- BaNb₄O₆(001)/LiF(100): r²SCAN+rVV10 shortest interatomic distance across the interface 2.49 Å, interface dipole Δ 0.62 eV
- TiAl(110)/cubic ZnS(110): r²SCAN+rVV10 shortest interatomic distance across the interface 2.39 Å, interface dipole Δ -0.31 eV
- Mo₂C(101)/Rb₂TeCl₆(111): r²SCAN+rVV10 shortest interatomic distance across the interface 2.46 Å, interface dipole Δ -0.54 eV
- LaNi₂(100)/SrZn₂As₂(0001): r²SCAN+rVV10 shortest interatomic distance across the interface 2.41 Å, interface dipole Δ -1.74 eV
- Ta₂N(0001)/CaHCl(001): r²SCAN+rVV10 shortest interatomic distance across the interface 2.61 Å, interface dipole Δ 1.19 eV
- Ta₂AlC(0001)/Sr₃V₂O₈(0001): r²SCAN+rVV10 shortest interatomic distance across the interface 2.05 Å, interface dipole Δ 4.41 eV
- hexagonal NbN(101̄0)/YAlO₃(100): r²SCAN+rVV10 shortest interatomic distance across the interface 2.08 Å, interface dipole Δ 0.89 eV
- P6/mmm NbAu2(10-10) on Fm-3m Cs2ZrCl6(111): r²SCAN+rVV10 shortest interatomic distance across the interface 2.55 Å, interface dipole Δ 1.05 eV
- LaMg(110)/cubic ZnS(110): r²SCAN+rVV10 shortest interatomic distance across the interface 2.86 Å, interface dipole Δ -1.16 eV
- hexagonal C(0001)/SnO₂(100): r²SCAN+rVV10 shortest interatomic distance across the interface 3.00 Å, interface dipole Δ -2.01 eV
- Nb₃Sn(110)/rhombohedral LaAlO₃(112̄0): r²SCAN+rVV10 shortest interatomic distance across the interface 2.02 Å, interface dipole Δ 0.39 eV
- C2/m Ni3Sn4(001) on Fd-3m Si(100): r²SCAN+rVV10 shortest interatomic distance across the interface 2.23 Å, interface dipole Δ -0.45 eV
- Fm-3m Cu(111) on Imma Ca3GeO(121): r²SCAN+rVV10 shortest interatomic distance across the interface 2.58 Å, interface dipole Δ 2.60 eV
- HfSi₂(001)/ScPdSb(110): r²SCAN+rVV10 shortest interatomic distance across the interface 2.35 Å, interface dipole Δ 0.50 eV
- NiMnSb(110)/Ag₂SO₄(011): r²SCAN+rVV10 shortest interatomic distance across the interface 2.02 Å, interface dipole Δ -0.35 eV
- Fm-3m Co2MnSi(110) on P-43m Cu3TaS4(110): r²SCAN+rVV10 shortest interatomic distance across the interface 2.17 Å, interface dipole Δ 0.65 eV